formula; system; theory; remark; electron energy E_max at peak ionization cross section [eV]
gaseous Ga(acac)3; name: tris(acetylacetonato)gallium; binary-encounter-Bethe (BEB) theory on G0W0 levels//ωB97X-D3(BJ); not checked against measurements; 80